Compound	Symmetry	Case	Method	Remark	Result	observed
hexagonal GaPbTi₆	P6̄m2	-	PET-OMat-S (machine-learned potential)	-	stiffness matrix element C44 41.60 GPa	-
1T-HfSe₂	-	shear strain of +1.2% between the [112̄0] and [0001] directions	PBE+D3(BJ)	doubtful: the gap is so narrow that the bands may be inverted	hole effective mass m_h* harmonically averaged over directions 0.364 m_0	-
hexagonal FeSb	P6₃/mmc	-	PBEsol	not the ground state	ρ_calc 8.827 g/cm³; mean distance to the closest neighbouring atom 2.534 Å; cell length a 3.949 Å; lattice parameter c 4.949 Å; mean Fe-site bond distance (CN = 8) 2.564 Å	density 8.05 g/cm³ (hexagonal, X-ray diffraction), a = 4.072, c = 5.14 Å (NiAs type, 298 K)
cubic PtSnZr	F4̄3m	-	GW (G0W0@PBE)	-	theoretical band gap 1.3 eV	-
orthorhombic CrGeMn	Ima2	-	PBE	-	maximum atom-resolved spin moment 2.720 Bohr magnetons	-
tetragonal O₄RuW	P4̄2₁m	+3% (001) biaxial strain, out-of-plane dimension fixed	PBEsol	doubtful: the gap is so narrow that the bands may be crossed or inverted	theoretical direct band gap 0.105 eV	-
tetragonal ordered Na₃OBr₀.₅I₀.₅	P4/mmm	-	PBE	-	hole effective mass m_h* harmonically averaged over directions 1.378 m_0	-
monoclinic Fe₄Ni₃Pt	C2/m	-	PBEsol	-	DOS within ~0.2 eV of E_F 0.641 states/eV per atom; spin polarization near the Fermi level -48.83 %; maximum atom-resolved spin moment 2.792 Bohr magnetons	-